Calculated properties

DFT-r2SCAN predicts that CuGe2As3 (Cc) (at 0.5 GPa) has a maximum first-shell bond length around copper of 2.355 Å and a (V − V0)/V0 of -0.677 %.
DFT-PBEsol gives CuCo2CrO4 (C2/m) (+2.4% biaxial strain in the (001) plane) a maximum first-shell bond length around copper of 1.910 Å and a strain along the (001) plane normal of -2.394 %.
DFT-r2SCAN gives Cu3Ag2Sn (Amm2) (+3.6% uniaxial strain along [100]) a maximum first-shell bond length around copper of 2.963 Å and a mean strain normal to the load axis of -1.517 %.
DFT-HSE06 gives CuAuBi2Te6 (Cm) (+0.8% uniaxial strain along [001]) a maximum first-shell bond length around copper of 2.626 Å and a mean strain normal to the load axis of -0.265 %.
DFT-r2SCAN predicts that Co4Cu5Ni (P2/m) (+1.6% uniaxial strain along [100]) has a maximum first-shell bond length around copper of 2.588 Å and a mean strain normal to the load axis of -0.435 %.
DFT-PBEsol predicts that Ni2AgCu5 (C2/m) (+2% biaxial strain in the (010) plane) has a maximum first-shell bond length around copper of 2.729 Å and a strain along the (010) plane normal of -1.514 %.
DFT-r2SCAN predicts that Cu2CoS3 (Pmmn) has a maximum first-shell bond length around copper of 2.299 Å.
DFT-r2SCAN gives Cu4Ag2Al9 (C2/m) (-0.75% uniaxial strain along [010]) a maximum first-shell bond length around copper of 2.977 Å and a mean strain normal to the load axis of 0.300 %.
DFT-PBEsol predicts that CoNiAgCu (Pmm2) (-0.5% uniaxial strain along [001]) has a maximum first-shell bond length around copper of 2.593 Å and a mean strain normal to the load axis of 0.178 %.
DFT-r2SCAN gives Cu2SiSe3 (Cc) (-1.6% biaxial strain in the (010) plane) a maximum first-shell bond length around copper of 2.432 Å and a strain along the (010) plane normal of 1.234 %.
DFT-r2SCAN predicts that Sr2Cu3O5 (Cmmm) (+1.6% uniaxial strain along [100]) has a maximum first-shell bond length around copper of 1.990 Å and a mean strain normal to the load axis of -0.462 %.
r²SCAN+D3(BJ) gives C10H12Br2CuN4O2 (P-1) (at 1 GPa) a maximum first-shell bond length around copper of 2.006 Å and a (V − V0)/V0 of -6.058 %.